DFT results

At the LDA+U level, a neutral vanadium-on-magnesium antisite defect in NaMgVO4 (space group Cmcm) (supercell of 28 atoms) shows a net spin moment of the cell of 3 μB and a largest spin moment on one atom of 2.425 μB.
According to PBE+D3(BJ), a neutral vacant sulfur site (VS) (site 4 of 4) in Hf3ZrS8 (space group C2/m) (supercell of 24 atoms) (remark: doubtful: the moment doesn't fit the electron count, so bands are partly filled on this k-mesh) has a net spin moment of the cell of 1.747 μB and a largest spin moment on one atom of 0.273 μB.
According to GGA-PBEsol, a silver atom occupying a silicon lattice site (AgSi) in GeSiO4 (space group P21/c) (1 out of 6) has a net spin moment of the cell of 1 μB and a largest spin moment on one atom of 0.362 μB.
At the LDA level, an antimony atom occupying a tungsten lattice site (SbW) (site 1 of 2) in W2Mo2S5Se3 (space group P3m1) (1 out of 6) (remark: doubtful) shows a net spin moment of the cell of 0.001 μB and a largest spin moment on one atom of 0.000 μB.
At the GGA-PBEsol level, a neutral vacant titanium site (VTi) in tetragonal perovskite barium titanium oxide (supercell of 40 atoms) shows a net spin moment of the cell of 3.944 μB and a largest spin moment on one atom of 0.469 μB.
According to r²SCAN, a neutral chlorine-on-gallium antisite defect (ClGa) in a sheet of TiGaCl6 (supercell of 32 atoms) (remark: doubtful: the cell isn't fully relaxed) has a net spin moment of the cell of 1.845 μB and a largest spin moment on one atom of 0.720 μB.
At the GGA-PBE level, a neutral vacant chlorine site (VCl) (site 2 of 2) in K4Cl3Br (space group R-3m) (in-plane biaxial strain of +1%, (0001) orientation (pseudocubic {111}), 32-atom simulation cell) (remark: doubtful) shows a net spin moment of the cell of 0.987 μB.
According to vdW-DF2, a lutetium atom occupying a barium lattice site (LuBa) in CaC2-type barium dioxide (1 out of 8) has a net spin moment of the cell of 1 μB and a largest spin moment on one atom of 0.518 μB.
At the r²SCAN level, a neutral In vacancy (site 3 of 3) in In5GaP6 (space group P-4m2) (24-atom cell) (remark: doubtful: the moment doesn't fit the electron count, so bands are partly filled on this k-mesh) shows a net spin moment of the cell of 1.678 μB and a largest spin moment on one atom of 0.179 μB.
According to PW91, a neutral vacant selenium site (VSe) in a sheet of HfSSe (supercell of 36 atoms) (remark: doubtful) has a net spin moment of the cell of 0.000 μB.
According to GGA-PBE, a neutral vacant bismuth site (VBi) in demicheleite-(I) (bismuth sulfide iodide) (supercell of 24 atoms) has a net spin moment of the cell of 1 μB and a largest spin moment on one atom of 0.062 μB.
According to GGA-PBE, a phosphorus atom occupying a sulfur lattice site (PS) in KAuS (space group Cmcm) (1 out of 8) has a net spin moment of the cell of 1 μB and a largest spin moment on one atom of 0.693 μB.
At the PBE0 level, a neutral vacant arsenic site (VAs) in In4Sb3As (space group P-43m) (supercell of 32 atoms) shows a net spin moment of the cell of 1 μB and a largest spin moment on one atom of 0.029 μB.
According to PBE+D3, a mercury atom occupying an aluminum lattice site (HgAl) (next to 1 As and 3 Sb) in In2Al2SbAs3 (space group R3m) (1 out of 8) (remark: doubtful) has a net spin moment of the cell of 0.000 μB and a largest spin moment on one atom of 0.000 μB.
According to PBE+D3(BJ), a bismuth atom occupying a silicon lattice site (BiSi) in β-trisilicon tetranitride (1 out of 12) (remark: doubtful) has a net spin moment of the cell of 0.500 μB and a largest spin moment on one atom of 0.124 μB.
At the LDA level, a phosphorus atom occupying an oxygen lattice site (PO) (2-fold site) in lead titanium oxide (PbTiO3) (space group Cmm2) (-2.4% biaxial strain in the (110) plane, 1/24 doping) shows a net spin moment of the cell of 1 μB and a largest spin moment on one atom of 0.477 μB.